Simulation summary

ordered Sn0.5Ge0.5Te (R3m, no. 160), -1% (0001) biaxial strain by PET-MAD-S 1.6 (machine-learned potential) => average volume per atom 30.3 Å^3/atom
ordered NiGe0.5Si0.5 (Pmc21, no. 26) by PET-OMat-S (machine-learned potential) (remark: without LO-TO splitting) => highest Γ-point phonon frequency 363 cm⁻¹
In2YAlN4 (P3m1), +2.25% biaxial strain in the (0001) plane, other dimensions held by PET-OMAD-S (machine-learned potential) => E_strain 13.37 meV atom⁻¹, average in-plane normal stress (+ tensile, − compressive) 6.230 GPa
2H-carborundum (P63mc, no. 186), shear strain of +0.75% between the [1-100] and [0001] directions by SCAN => reciprocal of the direction-averaged inverse hole effective mass 0.688 mₑ, E_strain 0.332 meV atom⁻¹, shear stress 1.242 GPa; vs experiment: unstrained SiC (α, hexagonal, P63mc): hole mass = 1 m_e
Ba2LaTaO6 (Amm2) by DFT-PBE => mass per unit volume 6.228 g/cc, average nearest-neighbor distance ⟨dNN⟩ 2.163 angstrom, a 8.392 angstrom, b lattice parameter 6.525 angstrom, length of lattice vector c 6.724 angstrom, average distance from the La site to its 6 nearest neighbors 2.393 angstrom
tin zinc oxide (Sn7ZnO8) (Pmm2, no. 25), -1% (001) biaxial strain by r2SCAN+D3(BJ) => calculated energy gap 0.75 eV
ordered GaP0.75Sb0.25 (Amm2, no. 38), +0.5% axial strain in the [100] direction by DFT-PBE => average volume per atom 23.1 Å^3/atom
ordered Ge0.5Si2.5N4 (F-43m, no. 216) by DFT-PBE => calculated energy gap 3.50 eV
Co5Pd3Si2Ge2 (Pmm2), at 3 GPa by DFT-PBE => total magnetic moment per atom 0.14 μ_B/atom
HfZr3O8 (Cmmm) by DFT-PBE => energy per atom referenced to the Immm atomic arrangement -0.011 meV atom⁻¹
EuSrO2 (P2/m), +3.6% uniaxial strain along [001] by PET-OMat-S (machine-learned potential) => average volume per atom 17.4 Å^3/atom
bronze-phase titanium(IV) oxide by SevenNet-l3i5 (machine-learned potential) => GH 56.62 GPa, Hill-averaged Young's modulus 153.2 GPa; vs experiment: TiO2 (phase not stated): Young's modulus = 280 GPa (typical, dense ceramic); TiO2 (tetragonal): shear modulus = 113 GPa (polycrystal, 293 K)
cubic lead(II) zirconate (Pm-3m, no. 221) by DFT-PBE (remark: without LO-TO splitting) => highest Γ-point phonon frequency 513 cm⁻¹
Nb2CN (R-3m), +1.5% biaxial strain in the (10-10) plane by DFT-PBEsol => perpendicular strain ε⊥ along the (10-10) normal -1.018 %
MnTiPSb (P3m1, no. 156), at p = 2 GPa by DFT-PBEsol => a 3.447 angstrom, length of lattice vector c 6.343 angstrom, mass per unit volume 6.503 g/cc, average nearest-neighbor distance ⟨dNN⟩ 2.438 angstrom, average distance from the Ti site to its 3 nearest neighbors 2.472 angstrom
ordered Mg2Ge0.5Si0.5O4 (P3m1, no. 156) by rigid-ion Morse (force field) => elastic constant C44 59.35 GPa, ν (Hill average) 0.304, vL (polycrystal) 7.094 km/s, vt (polycrystal) 3.762 km/s, θD from elastic constants 561.3 K
InAlN2 (P3m1), +1% biaxial strain in the (0001) plane by RPBE+D3 => reciprocal of the direction-averaged inverse hole effective mass 0.442 mₑ
ilmenite-type MgGeO3 (R-3) by DFT (LDA) => elastic constant C44 91.36 GPa, ν (Hill average) 0.256, vL (polycrystal) 8.047 km/s, vt (polycrystal) 4.612 km/s, θD from elastic constants 719.4 K; vs experiment: longitudinal speed of sound = 7.97 km/s (ilmenite structure, polycrystal), transverse speed of sound = 4.21 km/s (ilmenite structure, polycrystal)
yttrium scandium tantalum oxide (YScTa2O8) (C2, no. 5) by DFT (LDA) (remark: doubtful) => electron effective mass m* 1.45 mₑ
AgBiPI (R3m, no. 160) by DFT (LDA) (remark: without LO-TO splitting) => highest Γ-point phonon frequency 257 cm⁻¹
villiaumite (sodium fluoride), -2% axial strain in the [110] direction by GW (G₀W₀@PBE) => calculated energy gap 10.38 eV; vs experiment: unstrained NaF (Fm-3m): band gap = 11.5 eV
NaCl (common salt), -1.5% axial strain in the [111] direction by HSE06@PBE => calculated energy gap 6.47 eV; vs experiment: unstrained NaCl (Fm-3m): band gap = 8.97 eV
sodium platinum hydride (Na2PtH4) (I4/mmm, no. 139) by DFT-PBEsol => bulk modulus B 26 GPa
PtCoAl2 (P4/mmm) by LAK => DOS near EF (about ±0.2 eV) 0.294 states/eV per atom, average vF 7.627 10⁵ m/s, spin polarisation near the Fermi level 10.19 %, maximum spin magnetic moment on a single atom 1.153 Bohr magnetons
NaBaTiBiO6 (F-43m, no. 216) by DFT-PBE => formation energy -2.04 eV/atom
cubic cesium tribromogermanate, at p = 0.5 GPa by DFT-PBE => a 5.571 angstrom, mass per unit volume 4.275 g/cc, average nearest-neighbor distance ⟨dNN⟩ 3.016 angstrom, average distance from the Ge site to its 6 nearest neighbors 2.786 angstrom
HfSSe, two-dimensional (2D) nanosheet, +0.8% uniaxial strain along the shortest lattice vector by DFT-PBEsol (remark: doubtful) => valence band maximum below the vacuum level 5.67 eV
Sn2NF4Cl (Pmmm, no. 47) by DFT (LDA) => average volume per atom 19.6 Å^3/atom
HfZr3C4 (C2/m), +3% biaxial strain in the (010) plane, other dimensions held by DFT-PBEsol => DOS near EF (about ±0.2 eV) 0.155 states/eV per atom
ScTaSiGe (Pmc21, no. 26) by DFT-PBEsol => average volume per atom 16.5 Å^3/atom
PbZnSSe (P3m1, no. 156), -0.75% axial strain in the [1-100] direction by PBE+D3(BJ) => average volume per atom 25.1 Å^3/atom
zinc indium aluminum oxide (Zn4InAlO7) (P63/mmc, no. 194) by DFT-PBE => formation energy -1.74 eV/atom